clean Ru(0001) surface, surface Ru atom (bonded to 9 Ru, and to C of the adsorbate; 0.1 Å above the adsorbate-free surface's top heavy atom) beside intact adsorbed CO2, adsorption density 0.99 nm⁻² / RPBE ΔSCF on r²SCAN+rVV10 geometries / core-level Ru 3d5/2 binding energy (from the Fermi level, calibrated to one measured line) 279.72 eV / core-level Ru 3d5/2 binding-energy shift (relative to the substrate's own line) -0.27 eV